Computed values

Q: What does r2SCAN + T-matrix and Boltzmann transport give for Li on Si's site in 4H-SiC (P63mc) (4H polytype, quasi-cubic (k) Si site, neutral, 3 unpaired electrons, 1e20 defects/cm³) (remark: this method missed its lab check; leaves out scattering by the defect's spin or reorientation; the change in the bonds probably reaches beyond the atoms calculated)?
A: The mean phonon-defect scattering rate from the force-constant change alone (2 THz) is 0.65 ns⁻¹, the mean phonon-defect scattering rate from the force-constant change alone (3 THz) is 4.1 ns⁻¹, the mean phonon-defect scattering rate from the force-constant change alone (4 THz) is 52 ns⁻¹, the mean phonon-defect scattering rate from the force-constant change alone (6 THz) is 89 ns⁻¹, the mean phonon-defect scattering rate from the force-constant change alone (8 THz) is 130 ns⁻¹ and the mean phonon-defect scattering rate from the force-constant change alone (12 THz) is 130 ns⁻¹.